* WMo2Al [Ama2]: OFR2 density of states within about 0.2 eV of the Fermi level 0.457 states/eV per atom
* Ti2Al3 [Fdd2]: HISS+SOC density of states within about 0.2 eV of the Fermi level 0.350 states/eV per atom
* Zr4NiSn [I422]: DFT (LDA) density of states within about 0.2 eV of the Fermi level 1.231 states/eV per atom
* CrNi2 [Immm], on the lattice of MoNi2: r2SCAN-L density of states within about 0.2 eV of the Fermi level 1.132 states/eV per atom, mean Fermi velocity 2.397 10⁵ m/s